Simulation summary

Within r²SCAN, Ta substituting for Al at the Σ5 (310)[001] symmetric tilt grain boundary in CsCl-type IrAl (one solute atom per 0.85 nm²) (remark: not checked against measurements) is found to have a segregation energy from a substitutional site in bulk IrAl (negative if bound) (most stable site) of -1.69 eV. Within r²SCAN with half a core hole, an O atom (neighbours Ga at 1.85 Å (which has 4 O), Zn at 1.92 Å (5 O), In at 2.39 Å (5 O), In at 2.43 Å (6 O)) in amorphous In-Ga-Zn oxide (In:Ga:Zn = 3:2:1) (defect-free, quenched sample 8, 1 eV broadening, energy scale calibrated to ZnO's measured peak) (remark: not checked against measurements; a learned potential made the glass) is found to have a peak cross-section of the O K-edge absorption (1st of 2 peaks) of 0.84 Mb and a peak cross-section of the O K-edge absorption (2nd of 2 peaks) of 1.10 Mb. Within r²SCAN ΔSCF on r²SCAN+rVV10 geometries, a surface O atom (bonded to In, and to Sn of the adsorbate; accepting an H bond from O; 0.7 Å above the adsorbate-free surface's top heavy atom) beside the adsorbed product of the step O-H* + Sn(NMe2)4 → O-Sn(NMe2)3* + HNMe2 on bixbyite-phase In$_2$O$_3$(111) after hydroxylation, with 3.4 OH/nm² in bridging positions (areal coverage of 0.56 per square nanometer) (remark: its lab check passed, but had no case like this; the product may have lower forms) is found to have a core-level O 1s binding energy (from the vacuum level of the adsorbate-free surface, calibrated to one measured line) of 534.11 eV, a core-level O 1s binding-energy shift (relative to the substrate's own line) of 0.24 eV, an initial-state part of the O 1s shift (relative to the substrate's own line) of -0.06 eV and a final-state (screening) part of the O 1s shift (relative to the substrate's own line) of 0.30 eV. a single Zn adatom at a close-packed step of fcc Co(100) was studied in transition-state theory on RPBE (remark: the same calculation in r2SCAN+rVV10 missed its lab check on barriers), where its rate per path of hopping on the terrace (25 °C) equals 8.8e+07 s⁻¹, its rate per path of hopping on the terrace (100 °C) equals 7.3e+08 s⁻¹, its rate per path of hopping on the terrace (250 °C) equals 8.1e+09 s⁻¹ and its rate per path of hopping on the terrace (400 °C) equals 3.1e+10 s⁻¹.